DFT results

PBEsol gives a W atom occupying a Sc lattice site (W_Sc) in Sn₂Al₃RuSc₃ [P6̄2m] (substitution level 1/9) a substitution energy of 3.21 eV.
r2SCAN predicts that a Si atom occupying a Ga lattice site (Si_Ga) (site 6 of 7) in Ga₇P₆As [R3m] (substitution level 1/21) has a cell parameter a of 3.873 Å, a lattice parameter c of 66.35 Å, a mean dopant–neighbour distance over the 4 closest atoms of 2.312 Å and a relative variation of the volume per atom of -0.263 %.
PBEsol predicts that a Ni₄Rh₅(001) slab [I4/mmm] (d_slab = 5.5 Å) has an average nearest-neighbor distance ⟨d_NN⟩ of 2.500 Å, a distance between the top and bottom atomic planes of the slab of 3.535 Å and a shortest interatomic distance d_min of 2.484 Å.
r2SCAN predicts that a RuMg₃(100) slab [I4/mmm] (d_slab = 8.2 Å) has an electron work function of 3.56 eV.
r2SCAN predicts that a vanadium atom occupying an Ir lattice site in Ir₃Cr [Pm3̄m] (substitution level 1/24) has a substitution energy of -0.33 eV.
EV93 gives ordered Rb₀.₅K₀.₅CaSb [P4mm] a calculated largest spacing between adjacent energy levels near the Fermi level of 1.782 eV and a calculated ε(lowest unoccupied) − ε(highest occupied) of 1.782 eV.
MACE-MPA-0 (machine-learned potential) gives ZnMg₃Ca [P2₁/m] a volume of 24.6 Å³ per atom.
r²SCAN+SOC gives Mo₅V₄ [I4/mmm] a volume of 14.5 Å³ per atom.
LDA gives Mg2Ga [P-62m] an electronic DOS in a window of about ±0.4 eV centered on the Fermi energy of 0.318 states/eV per atom.
r2SCAN predicts that the neutral Sb vacancy (V_Sb) (site 2 of 3) in Ga₆PAs₂Sb₃ [Cm] (calculated in a cell of 36 atoms) has a calculated largest spacing between adjacent energy levels near the Fermi level of 0.429 eV and a calculated ε(lowest unoccupied) − ε(highest occupied) of 0.000 eV.
r2SCAN gives scheelite ZrGeO₄ a cell parameter a of 4.878 Å and a lattice parameter c of 10.59 Å. In experiments on ZrGeO4 (I41/a), a = 4.866, c = 10.55 Å (X-ray diffraction).
r2SCAN predicts that the neutral Ga vacancy (V_Ga) (next to 4 P) in ordered In₀.₂₅Ga₀.₇₅P₀.₇₅Sb₀.₂₅ [Pm] (32-atom host supercell, chemical potentials taken from the elemental phases) has a formation energy E_f of 3.88 eV.